Computed values

LDA gives polar orthorhombic ZrO2 (space group 29) with cation-site Ga at 6.25% and compensating O vacancies on 1.56% of the O sublattice ((111) film at -1% biaxial strain, one quasi-random Zr30Ga2O63 cell, single domain, axis 1 the long one and 3 along the polarization as counted from fluorite) (remark: not checked against measurements; the polar phase is strongly distorted) an elastic constant C11 of 340 GPa, an elastic constant C22 of 404 GPa, an elastic constant C33 of 410 GPa, an elastic constant C23 of 143 GPa, an elastic constant C13 of 139 GPa and an elastic constant C12 of 161 GPa. PBEsol predicts that polar orthorhombic ZrO2 (space group 29) with cation-site Mn at 9.38% and compensating O vacancies on 4.69% of the O sublattice (stress-free, one quasi-random Zr29Mn3O61 cell, single domain, axis 1 the long one and 3 along the polarization as counted from fluorite) (remark: not checked against measurements; a more distorted form of the stress-free polar phase is lower) has an elastic constant C11 of 295 GPa, an elastic constant C22 of 343 GPa, an elastic constant C33 of 334 GPa, an elastic constant C23 of 120 GPa, an elastic constant C13 of 96 GPa and an elastic constant C12 of 124 GPa. r²SCAN+rVV10 gives polar orthorhombic (Pca21) ZrO2 with Y on 6.25% of the cation sites, Gd on 6.25% of the cation sites and compensating vacancies on 3.12% of the O sites (stress-free, one quasi-random Zr28Y2Gd2O62 cell, single domain, axis 1 the long one and 3 along the polarization as counted from fluorite) (remark: not checked against measurements; a more distorted form of the stress-free polar phase is lower) an elastic constant C11 of 334 GPa, an elastic constant C22 of 363 GPa, an elastic constant C33 of 376 GPa, an elastic constant C23 of 134 GPa, an elastic constant C13 of 119 GPa and an elastic constant C12 of 143 GPa. r²SCAN+rVV10 predicts that yttrium- and germanium-doped Pca2_1 Hf0.5Zr0.5O2 with the two dopants on 12.5% and 6.25% of the cation sites respectively and 3.12% of the O sites vacant for charge compensation (stress-free, one quasi-random Hf13Zr13Y4Ge2O62 cell, single domain, axis 1 the long one and 3 along the polarization as counted from fluorite) (remark: not checked against measurements) has an elastic constant C11 of 327 GPa, an elastic constant C22 of 369 GPa, an elastic constant C33 of 357 GPa, an elastic constant C23 of 120 GPa, an elastic constant C13 of 101 GPa and an elastic constant C12 of 127 GPa. LDA gives AlN (wurtzite), Zn content 8.33% and Ge content 8.33% of cation sites (stress-free, one quasi-random Al40Zn4Ge4N48 cell, single domain) (remark: not checked against measurements) an elastic constant C11 of 380 GPa, an elastic constant C12 of 141 GPa, an elastic constant C13 of 110 GPa, an elastic constant C33 of 367 GPa and an elastic constant C44 of 107 GPa. PBEsol predicts that polar orthorhombic ZrO2 (space group 29) with cation-site Pb at 9.38% and compensating O vacancies on 4.69% of the O sublattice (stress-free, one quasi-random Zr29Pb3O61 cell, single domain, axis 1 the long one and 3 along the polarization as counted from fluorite) (remark: not checked against measurements) has an elastic constant C11 of 286 GPa, an elastic constant C22 of 269 GPa, an elastic constant C33 of 287 GPa, an elastic constant C23 of 85 GPa, an elastic constant C13 of 85 GPa and an elastic constant C12 of 103 GPa. LDA gives wurtzite GaN alloyed with B at 16.7% of the cation sites (stress-free, one quasi-random Ga40B8N48 cell, single domain) (remark: not checked against measurements) an elastic constant C11 of 409 GPa, an elastic constant C12 of 147 GPa, an elastic constant C13 of 118 GPa, an elastic constant C33 of 307 GPa and an elastic constant C44 of 111 GPa. r²SCAN+rVV10 predicts that wurtzite Al0.83Sc0.17N with Gd on 16.7% of the cation sites (stress-free, one quasi-random Al32Sc8Gd8N48 cell, single domain) (remark: not checked against measurements) has an elastic constant C11 of 270 GPa, an elastic constant C12 of 141 GPa, an elastic constant C13 of 123 GPa, an elastic constant C33 of 232 GPa and an elastic constant C44 of 84 GPa. r²SCAN+rVV10 gives wurtzite AlN with Mg on 8.33% of the cation sites and Zr on 8.33% of the cation sites ((0001) film at -3% biaxial strain, one quasi-random Al40Mg4Zr4N48 cell, single domain) (remark: not checked against measurements) an elastic constant C11 of 397 GPa, an elastic constant C12 of 179 GPa, an elastic constant C13 of 122 GPa, an elastic constant C33 of 385 GPa and an elastic constant C44 of 89 GPa. r²SCAN+rVV10 gives AlN (wurtzite), Mg content 25% and Ta content 12.5% of cation sites ((0001) film at 0% biaxial strain, one quasi-random Al30Mg12Ta6N48 cell, single domain) (remark: not checked against measurements) an elastic constant C11 of 308 GPa, an elastic constant C12 of 130 GPa, an elastic constant C13 of 113 GPa, an elastic constant C33 of 233 GPa and an elastic constant C44 of 95 GPa. r2SCAN gives wurtzite GaN alloyed with Gd at 8.33% of the cation sites ((0001) film at +3% biaxial strain, one quasi-random Ga44Gd4N48 cell, single domain) (remark: not checked against measurements) an elastic constant C11 of 272 GPa, an elastic constant C12 of 92 GPa, an elastic constant C13 of 90 GPa, an elastic constant C33 of 290 GPa and an elastic constant C44 of 92 GPa. LDA predicts that tin-doped HfO2 in the polar Pca2_1 phase, Sn on 6.25% of cation sites (stress-free, one quasi-random Hf30Sn2O64 cell, single domain, axis 1 the long one and 3 along the polarization as counted from fluorite) (remark: not checked against measurements) has an elastic constant C11 of 411 GPa, an elastic constant C22 of 414 GPa, an elastic constant C33 of 399 GPa, an elastic constant C23 of 138 GPa, an elastic constant C13 of 125 GPa and an elastic constant C12 of 165 GPa.